LaAsTe (space group Pnma), +1.2% (001) biaxial strain
functional: PET-OMat-S (machine-learned potential)
strain energy per atom: 3.117 meV per atom
average in-plane stress (tensile positive): 1.408 GPa

CoSn (space group Pm-3m)
functional: SevenNet-l3i5 (machine-learned potential)
volume: 15.7 Å³/atom